crystal; symmetry; method; net magnetic moment μ [μB/atom]
Ba2GdRuO6; Fm-3m; r²SCAN; 0.00
Ca2YMg2; Cmmm; r²SCAN; 0.07
V6MoCr5; Cmmm; r²SCAN; 0.29
Cs3PuSb2Te6; C2/m, No. 12; r2SCAN+rVV10; 0.00
cerium triformate (Ce(HCO2)3); R3m, No. 160; r2SCAN+U; 0.08
CrTcO4Cl; P-1, No. 2; r2SCAN+U; 0.00
Cs3CaNp2O9; P3m1, No. 156; r2SCAN+U; 0.07
K3Cu2MgF9; Pmmm, No. 47; r2SCAN+U; 0.00
Cs2NbBr2Cl4; I4/mmm, No. 139; r2SCAN+rVV10; 0.11
Sc5Bi4; I4/m, No. 87; r2SCAN+rVV10; 0.06
Hf2FeIr; P4/mmm; r²SCAN; 0.24
Y5Pd2Pt; I4/mcm, No. 140; r²SCAN; 0.12
La6Sn2Si; Amm2, No. 38; r²SCAN; 0.10
PbCu3TeO7; Pnma, No. 62; r2SCAN+U; 0.00
La3Co; Cmcm, No. 63; r²SCAN; 0.11
AgMg2WO6; P21/c; r²SCAN; 0.00